NaAgLi2ZrO4 in Cm by HSE06 (remark: doubtful: it includes the strain energy of another functional's geometry) → mixing energy relative to Na2Li2ZrO4 and Ag2Li2ZrO4 in the C2/m structure 0.407 meV per atom